{"formula": "intermetallic AgIn", "sg": "C2/m, No. 12", "xc": "r2SCAN", "unscreened Drude plasma energy [eV]": 7.67, "minimum Drude plasma frequency over polarization directions [eV]": 7.39, "energy of the lowest plasmon mode [eV]": 10.16, "plasmonic figure of merit −ε′/ε″ at 633 nm": 1.1, "solar absorptance αs (opaque) [%]": 21, "T_vis of a 10 nm film [%]": 18}
{"formula": "In3AgPtIrY3", "sg": "P-6, No. 174", "xc": "r2SCAN", "unscreened Drude plasma energy [eV]": 3.75, "minimum Drude plasma frequency over polarization directions [eV]": 2.86, "solar absorptance αs (opaque) [%]": 43, "T_vis of a 10 nm film [%]": 24, "⟨ε2^inter⟩ (800–2500 nm)": 27}
{"formula": "ZnAuCuMg3Y3", "sg": "P-6, No. 174", "xc": "r2SCAN", "unscreened Drude plasma energy [eV]": 3.79, "minimum Drude plasma frequency over polarization directions [eV]": 3.13, "plasmonic figure of merit −ε′/ε″ at 633 nm": 0.63, "solar absorptance αs (opaque) [%]": 35, "T_vis of a 10 nm film [%]": 29, "⟨ε2^inter⟩ (800–2500 nm)": 35}
{"formula": "intermetallic MgTa5Ir6", "sg": "Immm, No. 71", "xc": "r2SCAN", "unscreened Drude plasma energy [eV]": 3.01, "minimum Drude plasma frequency over polarization directions [eV]": 1.78, "solar absorptance αs (opaque) [%]": 43, "T_vis of a 10 nm film [%]": 15, "hyperbolic bandwidth [eV]": 0.11, "⟨ε2^inter⟩ (800–2500 nm)": 33}